First-principles data

* gas-phase reaction Sc(Me-amd)3 → Sc(Me-amd)2 + Me-amd, Me-amd: N,N'-dimethylacetamidinato: ωB97M(2)//PBE0-D3(BJ) (remark: not checked against measurements) bond dissociation enthalpy, ΔH_298 465.8 kJ/mol
* gas-phase reaction NbCl2 → NbCl + Cl: PBE0-D3(BJ) (remark: not checked against measurements) bond dissociation enthalpy, ΔH_298 484.0 kJ/mol, ΔrS(298 K, 1 bar) 118 J/(mol K)
* gas-phase reaction CdCl2 → CdCl + Cl: CCSD(T)//PBE0-D3(BJ) bond dissociation enthalpy, ΔH_298 374.1 kJ/mol
* gas-phase reaction SiHCl3 → SiCl3 + H: ωB97M-V//PBE0-D3(BJ) bond dissociation enthalpy, ΔH_298 387.9 kJ/mol, Gibbs free energy of reaction at 298 K and 1 bar 352 kJ/mol, Gibbs free energy of reaction at 500 K and 1 bar 327 kJ/mol, Gibbs free energy of reaction at 700 K and 1 bar 301 kJ/mol
* gas-phase reaction PH2(nPr) → PH2 + nPr: ωB97M(2)//PBE0-D3(BJ) bond dissociation enthalpy, ΔH_298 300.5 kJ/mol
* the gas-phase reaction AlMe2(O2CH) → AlMe2 + O2CH: r²SCAN-D4//PBE0-D3(BJ) (remark: not checked against measurements) bond dissociation enthalpy, ΔH_298 539.4 kJ/mol
* the gas-phase reaction TaF4(NH2) → TaF3(NH2) + F: r²SCAN-D4//PBE0-D3(BJ) bond dissociation enthalpy, ΔH_298 609.3 kJ/mol
* gas-phase reaction BF(OH)2 → BF(OH) + OH: ωB97M(2)//PBE0-D3(BJ) (remark: not checked against measurements) bond dissociation enthalpy, ΔH_298 620.0 kJ/mol